Simulation summary

Formula & Space group & Case & Functional & Remark & Result \\
\hline
YAsTe & P4/nmm & neutral As vacancy, 48-atom cell & r²SCAN+SOC & - & N(E) within ~0.4 eV of E$_F$ 0.316 states/eV per atom \\
CaCuO$_2$ & #123 & - & BEEF-vdW & - & N(E) within ~0.4 eV of E$_F$ 0.181 states/eV per atom \\
GaAlAs$_2$ & #164 & Ga-site Zn, 1 of 9 replaced & DFT-HSE06 & doubtful & N(E) within ~0.4 eV of E$_F$ 0.294 states/eV per atom \\
Sn$_3$GeSi$_{12}$ & #8 & Sn-site In (next to 3 Si and 1 Sn), 1 of 9 replaced & DFT-r2SCAN & doubtful: the average over energy may be far from the value at the Fermi level itself, and can even change the other way & N(E) within ~0.4 eV of E$_F$ 0.068 states/eV per atom \\
Ru$_9$Ir$_7$ & #156 & - & r²SCAN+SOC & - & N(E) within ~0.4 eV of E$_F$ 0.895 states/eV per atom \\
La$_2$MnPt$_9$ & #123 & neutral Pt vacancy (site 3 of 4), 24-atom supercell & DFT-PBEsol & - & N(E) within ~0.4 eV of E$_F$ 0.685 states/eV per atom; spin polarization near E$_F$ 11.74 %; net spin magnetisation per cell 8.739 μ_B; max. atomic spin moment m$_s$ 3.824 μ_B \\
Mg$_3$ZrPd$_4$ & #123 & - & mBEEF & - & N(E) within ~0.4 eV of E$_F$ 0.481 states/eV per atom \\
Ca2AuGa & Fm-3m & Cd substituting for Ga, 1 in 8 & HSE12s & - & N(E) within ~0.4 eV of E$_F$ 0.494 states/eV per atom \\